{"formula": "uncovered (-111) face of HfO₂ in the monoclinic phase", "case": "one impact of a neutral 25 eV Ne atom, incident along the normal, aimed at a point 0.1 Å from the highest Hf atom, on a line that passes 1.69 Å from O at the top and 0.10 Å from Hf 0.9 Å below the top, slab at 0 K, depths below the host's highest atom, negative above it", "xc": "r2SCAN molecular dynamics", "remark": "one trajectory, not a mean", "depth z of the projectile 27.3 fs into the simulation [Å]": -1.02, "depth z of the projectile 32.5 fs into the simulation [Å]": -1.66, "depth z of the projectile 37.7 fs into the simulation [Å]": -2.29}
{"formula": "amorphous In2O3", "case": "O atom (bonded to 4 In at 2.11 to 2.36 Å), defect-free, quenched sample 2", "xc": "HSE06 on r2SCAN geometries", "remark": "such values missed their lab check; a learned potential made the glass", "¹⁷O quadrupole coupling C_Q (eQV_zz/h) [MHz]": 4.15}
{"formula": "amorphous SiO₂ with 4.1×10¹⁴ OH/cm²", "case": "reaction O-H* + Hf(NMe2)4 → O-Hf(NMe2)3* + HNMe2 (Hf(NMe2)4 = tetrakis(dimethylamido)hafnium) at a full inhibitor layer of trimethoxy(propyl)silane (bound by Si(nPr)(OMe)3 + H* → SiC5H13O2* + CH4O; 2.8 per nm²), 1.45 nm² cell, gas at 10 Pa", "xc": "transition-state theory on HSE06-D3(BJ)//r2SCAN+rVV10", "remark": "not checked against measurements; from a constrained structure, not a true saddle; one patch of a glass that a learned potential made; the slab has a lower form; with estimated vibrations", "activation energy of the reaction from the adsorbed state, from the local Arrhenius slope at 250 °C [eV]": 2.69, "common logarithm of the forward reaction rate coefficient (per second, from the adsorbed state) at 250 °C": -16.0, "log10 of the reaction probability at 250 °C": -29.2}
{"formula": "wurtzite GaN alloyed with Y at 33.3% of the cation sites", "case": "(0001) film at 0% biaxial strain, one quasi-random Ga32Y16N48 cell, single domain", "xc": "DFT-LDA", "remark": "the same calculation in r2SCAN+rVV10 missed its lab check", "piezoelectric charge constant d33,f of a clamped film, perpendicular to the film plane [pm/V]": 9.28}
{"formula": "corundum-type gallium oxide", "case": "point defect Wᵢ", "xc": "r2SCAN with HSE06 band edges", "remark": "a lower state may be missing; a further charge may be stable", "highest stable charge state [e]": 6, "lower limit of the stable charge states [e]": 1}
{"formula": "reaction Ti(CH3)2Cp2* + H* → Ti(CH3)2(Cp)* + CpH* on Si-terminated C54-TiSi2(111)", "xc": "harmonic transition-state theory on optB88-vdW//rev-vdW-DF2", "remark": "the same calculation in rev-vdW-DF2 missed its lab check on barriers; only an estimate, as no saddle converged", "log10 of the forward reaction rate per site in s⁻¹ at unit coverages and 200 °C": -7.7, "log10 of the forward reaction rate per site in s⁻¹ at unit coverages and 300 °C": -4.0, "log10 of the forward reaction rate per site in s⁻¹ at unit coverages and 400 °C": -1.4, "300 °C reverse rate constant per site at unit coverages, log10(k/s⁻¹)": -1.3}
{"formula": "near-interfacial V_O in an amorphous Al₂O₃/SiO₂ bilayer, both layers amorphous", "case": "5.4 Å into the amorphous Al2O3 from interface 2, at a site bonded to 2 Al", "xc": "r2SCAN meta-GGA", "remark": "one site in one model; shallow levels aren't counted; a nearby site is lower; a lower state of another sort isn't counted; includes a wider rearrangement of the stack; a lower structure may be missing", "most stable defect charge state with the Fermi energy at the amorphous Al₂O₃ valence-band edge [e]": 2, "most stable charge state when E_F lies at the CBM of a-Al₂O₃ [e]": 0.00}
{"formula": "ordered Hf₀.₅Zr₀.₅O₂", "sg": "Pc", "case": "point defect Ge_Hf, polar orthorhombic phase, Hf and Zr in alternate (001) planes, charge 0", "xc": "r2SCAN meta-GGA", "remark": "such values missed their lab check, which had only other elements", "initial-state Zr 3d core-level shift ΔE_B with respect to the perfect crystal for the atom at 3.3 Å from the defect centre [eV]": -0.03, "initial-state Zr 3d core-level shift (CLS) in binding energy vs. pristine bulk, mean over 2 atoms 3.4 Å from the defect centre [eV]": 0.03, "initial-state Zr 3d core-level shift ΔE_B with respect to the perfect crystal for the atom at 3.6 Å from the defect centre [eV]": 0.07, "initial-state Zr 3d core-level shift ΔE_B with respect to the perfect crystal for the atom at 4.1 Å from the defect centre [eV]": -0.27}
{"formula": "dimerized Si(100) (2×1) fully covered by OH/H pairs, one per dimer, with the OH groups in line along one side of the row", "case": "C atom (in a molecule with no bond to the surface; bonded to 3 H and Si; one of 3 alike) of intact adsorbed SiMe3(NMe2), coverage 0.85 per nm²", "xc": "r2SCAN+rVV10", "carbon–hydrogen bond length [Å]": 1.09, "carbon–silicon bond length [Å]": 1.86, "height h above the top non-H atom of the adsorbate-free slab [Å]": 2.8}
{"formula": "amorphous indium gallium zinc oxide with an atomic ratio of In:Ga:Zn = 2:1:2", "case": "O atom (neighbours Zn at 2.03 Å (which has 4 O), In at 2.09 Å (5 O), In at 2.12 Å (5 O), In at 2.34 Å (6 O); 2.43 Å from the defect) at an O vacancy (charge +2; the missing O was bonded to 2 In and 2 Zn; nearest metals In at 2.4 Å, Zn at 2.7 Å, In at 2.8 Å, Zn at 3.2 Å and In at 3.6 Å), 1 eV broadening, energy scale calibrated to ZnO's measured peak", "xc": "r2SCAN with half a core hole", "remark": "such values missed their lab check; a learned potential made the glass; includes a lasting rearrangement of the glass", "O K-edge absorption onset at a cross section of 0.25 Mb [eV]": 531.49, "O K-edge XAS centroid (528–548 eV) [eV]": 538.46, "1st peak energy in O K-XANES (of 3 peaks) [eV]": 534.9, "energy of the 2nd of 3 peaks in the O K-edge XANES [eV]": 537.3, "energy position of peak 3 of 3 in the O K-edge absorption spectrum [eV]": 545.9}
{"formula": "Ti at the Σ5 symmetric tilt GB in bcc Mo with boundary plane (210) and tilt axis [001]", "case": "substituting for Mo, 1.13 solute atoms per nm²", "xc": "r2SCAN meta-GGA", "remark": "the solute's site lies off the boundary plane", "shortest Ti-Mo contact [Å]": 2.73, "Bader-analysis charge state of the titanium solute (negative = electrons gained) [e]": 1.22, "Δδ_n (normal expansion, relative to clean GB) [Å]": 0.00}
{"formula": "the gas-phase dissociative ionization e⁻ + Si(OMe)3(OAc) → Si(OMe)3⁺ + OAc + 2 e⁻", "xc": "r2SCAN-D4//ωB97X-D3(BJ)", "remark": "not checked against measurements", "thermochemical threshold at 0 K [eV]": 11.13}
{"formula": "(CH₃)₃CN* → CH₃C(CH₂)(CH₃)N* + H* on the Si-terminated Mo₅Si₃(110) surface", "xc": "RPBE//rev-vdW-DF2", "remark": "not checked against measurements", "ΔE_r (each adsorbed species calculated separately) [eV]": 0.12}
{"formula": "amorphous InGaZnO4 of low density (4.75 g/cm³)", "case": "In atom (bonded to 5 O at 2.04 to 2.29 Å), defect-free, quenched sample 7", "xc": "r2SCAN meta-GGA", "remark": "such values missed their lab check, which had only other elements; a learned potential made the glass; the sign means little, as η is near 1", "QCC C_Q for In-115 [MHz]": 162, "electric-field-gradient (EFG) asymmetry η": 0.95}
{"formula": "yttrium-doped ZrO₂, monoclinic P21/c polymorph, 6.25% cation-site substitution, 1.56% of O sites vacant as compensation", "case": "clamped to the polar phase's (001) plane at -2% biaxial strain, in its own lowest orientation, one quasi-random Zr30Y2O63 cell", "xc": "r2SCAN+rVV10", "ECN of Y": 6.7, "average length of bonds to Y [Å]": 2.247, "ECN of Zr": 6.5, "average length of bonds to Zr [Å]": 2.119, "ECN of O": 3.4, "average length of bonds to O [Å]": 2.124}
{"formula": "alpha-alumina", "sg": "R-3c", "case": "V_O-V_O complex, charge +1, spin 1/2, about Ci symmetry", "xc": "r2SCAN on HSE06 geometries", "sum of Al atomic spin populations [electrons]": 0.70, "sum of O atomic spin populations [electrons]": 0.30}
{"formula": "the gas-phase dissociation MoOCl → MoCl + O", "xc": "PBE0-D3(BJ)//ωB97X-D3(BJ)", "remark": "not checked against measurements", "bond dissociation energy at 0 K [eV]": 5.96}
{"formula": "antimony telluride (Sb₂Te₃)", "sg": "R-3m", "case": "tetradymite structure", "xc": "r2SCAN+rVV10", "Bader charge of Te (on the site beside 3 Sb) [e]": -0.34, "Bader charge of Sb (on the site beside 6 Te) [e]": 0.59, "Bader charge of Te (on the site beside 6 Sb) [e]": -0.49}
{"formula": "the reaction RhCl(CO)* → RhCl* + CO* on Al/Rh-terminated RhAl(110)", "xc": "RPBE//rev-vdW-DF2", "remark": "this method puts whole depositions too far uphill", "ΔE_r (each adsorbed species calculated separately) [eV]": 0.47}
{"formula": "Hf₀.₅Zr₀.₅O₂, tetragonal, S.G. P42/nmc, 6.25% of cation sites occupied by Ge", "case": "clamped to the polar phase's (001) plane at -2% biaxial strain, in its own lowest orientation, one quasi-random Hf15Zr15Ge2O64 cell", "xc": "HSE06 on r2SCAN+rVV10 geometries", "remark": "the same calculation in r2SCAN+rVV10 missed its lab check", "ΔE vs. polar Pca21 film [meV per formula unit]": -1.8}
{"formula": "Ru(0001)-(2×2)-O (0.25 ML, hcp sites)", "case": "reaction H2 → H* + H* (with one H going to the surface's O), 1.01 nm² cell", "xc": "r2SCAN+rVV10", "remark": "not checked against measurements", "ΔE_r for forming the adsorbed products from the non-interacting reactants, with the surface annealed [eV]": -0.44}
{"formula": "epitaxial Cu strained to the in-plane lattice of Fe(110)", "case": "1 monolayer", "xc": "r2SCAN+rVV10", "work function (WF) [eV]": 4.53, "minimum first-layer–substrate Fe distance [Å]": 2.47, "mean Bader charge per first-layer atom [e]": -0.14, "absolute Hirshfeld spin moment per atom of the top layer [μ_B]": 0.13, "d-band center (ε_d) of the topmost layer relative to E_F [eV]": -2.82}
{"formula": "Pt(111) at a terrace loading of 0.9 F/nm²", "case": "etch step *PtF4 + *F → PtF5(g) (the Pt is an adatom, and takes F from the terrace), 1.07 nm² cell", "xc": "RPBE//r2SCAN+rVV10", "remark": "not checked against measurements; its electronic state is in doubt; the open-shell product is less sure", "overall activation energy with desorption included, taken as the largest climb from any state to a later one [eV]": 2.37}
{"formula": "Pd₃S", "sg": "Cmcm", "case": "r2SCAN structure, axes b < c < a", "xc": "r2SCAN + spin-orbit coupling + Boltzmann transport with a constant relaxation time", "remark": "the same calculation in r2SCAN missed its lab check on Hall coefficients for a constant mean free path; the mean Hall coefficient's sign depends on the scattering that is assumed; so anisotropic that a polycrystal's value can lie far from the mean", "ordinary low-field Hall coefficient R_H for B ∥ a at 295 K (negative for electrons) [×10⁻¹⁰ m³/C]": -16.2, "ordinary R_H (B ∥ b, B → 0, 295 K) [×10⁻¹⁰ m³/C]": -0.623, "low-field ordinary R_H (295 K, H ∥ c) [×10⁻¹⁰ m³/C]": -3.17, "orientationally averaged weak-field ordinary Hall coefficient at 295 K [×10⁻¹⁰ m³/C]": -6.66}
{"formula": "GeSi3", "sg": "P-4m2", "case": "interstitial Ag, an ordered alloy", "xc": "DD-RSH-CAM", "remark": "a lower state may be missing; a less sure level; may be too deep; less sure for a partly filled d or f shell; this method missed its lab check", "(+1/0) CTL above the VBM [eV]": 0.83, "(+1/0) CTL below the CBM [eV]": 0.06}
{"formula": "4.5×10²⁰ cm⁻³ As-doped SiC (polytype 3C, F-43m, C-site dopant fraction 0.926%)", "case": "periodic array of neutral dopants, at the undoped r2SCAN lattice, site symmetry -43m", "xc": "r2SCAN meta-GGA", "remark": "not checked against measurements", "mean bond distance between the arsenic atom and its first neighbours [Å]": 2.197, "shift of As away from its nominal lattice site [Å]": 0.00, "average nearest-neighbor distance of the replaced atom in the undoped crystal [Å]": 1.887}
{"formula": "reactant complex of the gas-phase reaction HfCp2Cl2 + SiF(OH)(OSiH3)2 → Hf(OSiF(OSiH3)2)CpCl2 + CpH", "case": "singlet; second reactant: a molecular model of a silanol beside a fluoride; surface modeled: silica", "xc": "r2SCAN-D4//ωB97X-D3(BJ)", "remark": "not checked against measurements", "enthalpy at 298 K with respect to the infinitely separated reactants [kJ mol⁻¹]": -40.6}
{"formula": "H-covered GaN(0001)", "case": "reaction GeH4(g) + H* → GeH3* + H2(g) (exchange with a surface group; the molecule's H atom bonds to the surface group's H atom, and the rest of the molecule stays on the surface) at a surface Ga atom, H on three top atoms in four, 1.05 nm² cell", "xc": "RPBE//r2SCAN+rVV10", "remark": "not checked against measurements", "ΔE_ads before reaction (negative if bound) [eV]": -0.06, "energy change on going from the separated reactants to the separated products [eV]": -0.01, "energy change from separated reactants to products still adsorbed on the surface [eV]": 0.02, "desorption energy E_des (gaseous product) [eV]": -0.03}
{"formula": "reaction Ru(chd)(CO)3(g) + 6 AlH3(N(CH3)3)(g) → RuAl6(s) + C6H6(g) + 6 N(CH3)3(g) + 3 CO(g) + 10 H2(g)", "case": "chd: 1,3-cyclohexadiene", "xc": "RPBE//rev-vdW-DF2", "remark": "this method missed its lab check, putting depositions too far uphill", "E_elec(products) − E_elec(reactants) [eV]": -1.29, "reaction free energy at 200 °C with each gas at 1 bar [eV]": -9.73, "reaction free energy at 300 °C with each gas at 1 bar [eV]": -11.33, "reaction free energy at 400 °C with each gas at 1 bar [eV]": -12.94}
{"formula": "Cu + Br system (two neutral atoms in free space)", "case": "lowest electronic state found, classical scattering by the repulsive part of the potential, by centre-of-mass energy", "xc": "scalar-relativistic ωB97M-V", "remark": "not checked against measurements", "σ_MT(E = 100 eV) [Å²]": 3.64, "σ_MT(E = 300 eV) [Å²]": 2.34, "σ_MT(E = 1000 eV) [Å²]": 1.32, "σ_MT(E = 3000 eV) [Å²]": 0.678}
{"formula": "the gas-phase dissociation Si(NMe2)3(OiPr)⁺ → Si(NMe2)3 + OiPr⁺ (rearranged)", "xc": "ωB97M-V//ωB97X-D3(BJ)", "remark": "not checked against measurements", "0 K dissociation energy [eV]": 3.68}
{"formula": "ScAl", "sg": "Pm-3m", "case": "point defect Scᵢ, having pushed one Al off its site", "xc": "RPBE", "remark": "may depend on the cell's size; it's magnetic in only some functionals", "local magnetic moment of the Sc defect atom, positive when parallel to the cell's total moment [μ_B]": 0.00}